Task: estimate the GGA-PBE result for Co<sub>2</sub>PdPtSi<sub>2</sub>Ge<sub>2</sub> (Pm, no. 6).
Answer: N(E) within ~0.4 eV of E<sub>F</sub> 0.333 states/eV per atom and ΔE<sub>mix</sub> vs. Pm PtPdCo<sub>2</sub>Si<sub>4</sub> and Pm PtPdCo<sub>2</sub>Ge<sub>4</sub> 24.86 meV per atom

Q: What does GGA-PBEsol give for WIn<sub>3</sub> (Fm-3m, no. 225)?
A: The N(E) within ~0.4 eV of E<sub>F</sub> is 1.118 states/eV per atom.

Q: What does WC give for MnPt (P4/mmm, no. 123)?
A: The N(E) within ~0.4 eV of E<sub>F</sub> is 0.539 states/eV per atom, the near-E<sub>F</sub> spin polarization is -8.06 % and the maximum local spin moment is 3.805 μ_B.
When it is measured, the ordered moment is 4.3 μB (for Mn, neutron diffraction).

Q: What does GGA-PBEsol give for Ti4C3 (C2/m) (under +3% of biaxial strain in the (10-10) plane)?
A: The N(E) within ~0.4 eV of E<sub>F</sub> is 0.622 states/eV per atom.

Task: estimate the GGA-PBE result for neutral Va<sub>Bi</sub> in BiNb<sub>6</sub>Sb (Pm-3, no. 200) (supercell of 32 atoms).
Answer: N(E) within ~0.4 eV of E<sub>F</sub> 0.887 states/eV per atom

Q: What does PW91 give for Ta<sub>Hf</sub> in C14 Os<sub>2</sub>Hf (1 out of 12)?
A: The N(E) within ~0.4 eV of E<sub>F</sub> is 0.888 states/eV per atom.

Task: estimate the r²SCAN result for Pd2Au (Immm) (remark: doubtful).
Answer: N(E) within ~0.4 eV of E<sub>F</sub> 0.966 states/eV per atom

Q: What does r2SCAN+rVV10 give for Br<sub>Te</sub> (next to 2 Pt and 1 Zr) in PtZrS<sub>2</sub>Te<sub>2</sub> (Pm, no. 6) (1 out of 8)?
A: The N(E) within ~0.4 eV of E<sub>F</sub> is 0.239 states/eV per atom.